DFT results

Compound & Symmetry & Method & Remark & Excess enthalpy over a mechanical mixture of Cm Bi$_2$Sb$_2$S$_3$Te$_3$ and Cm Bi$_2$Sc$_2$S$_3$Te$_3$ [meV per atom] \\
\hline
Bi2ScSbS3Te3 & Cm & r2SCAN+rVV10 & doubtful: it includes the strain energy of another functional's geometry & -20.71 \\